First-principles data

When Li4(O2)9 [P2_1/c, #14] is calculated with r²SCAN, the average on-site IFC (Li) is 52 N/m and the average on-site IFC (O) is 315 N/m.

We ran r²SCAN+rVV10 on Ho2Se3 (holmium(III) selenide) [Fddd, #70] and found that its average on-site IFC (Ho) is 129 N/m and its average on-site IFC (Se) is 103 N/m.